Crystal & Symmetry & System & Functional & Remark & Relaxed work of separation W$_{sep}$ (both surfaces combined) [J/m2] \\
\hline
Cu & Fm-3m, no. 225 & (111) cleavage through a layer of interstitial H, 18.09 H per nm² or 1 per primitive cell of the plane, neutral cell, cut between atomic planes 2.06 Å apart & r2SCAN+rVV10 on r2SCAN geometries & not checked against measurements & 1.889 \\